Computed values

compound; functional; remark; d-band center of surface-layer Co relative to the Fermi level [eV]; d-band center of surface-layer Mo relative to the Fermi level [eV]
Mo-alloyed Co(0001), with a top-layer Mo fraction of 0.25; RPBE; the added element's arrangement is assumed; -1.35; -0.69